When one Ga atom on defect-free freestanding single-layer 1T-TiS2 (at the transition state for crossing the sheet) is calculated with r²SCAN+rVV10 (remark: the spin state depends on the k-mesh), the m_Hirshfeld(Ga) is 0.00 Bohr magnetons and the net spin magnetization is 0 Bohr magnetons. We ran r²SCAN+rVV10 on Ga adatom on free-standing O-doped 1H-MoS2 monolayer (one upper-face S replaced by O) (adsorbed from below) (remark: the spin state depends on the k-mesh) and found that its m_Hirshfeld(Ga) is 0.00 Bohr magnetons and its net spin magnetization is 1 Bohr magnetons.